Simulation summary

| Compound | System | Theory | Remark | Specific resistance [fΩ m²] | Mean electron reflection probability [%] | Landauer conductance per area [×10¹⁵ S/m²] |
|---|---|---|---|---|---|---|
| the Al-terminated θ-CuAl2(110) / 8.2 N atoms per nm² / Al2-terminated θ-CuAl2(110) junction | listed from the bottom up, close-packed rows parallel | PBEsol + Landauer transport | the same calculation in r2SCAN missed its lab check on sharp joins of pure metals; an idealized interface; a lower structure may exist | 2.45 | 69.3 | 0.2832 |